First-principles data

According to r2SCAN+rVV10, orthorhombic Li2MnSe2 in Ibam has a volume of 21.4 Å³ per atom.

At the r2SCAN+rVV10 level, tetragonal Tl2TeBr2Cl4 in I4/m shows a volume of 29.4 Å³ per atom.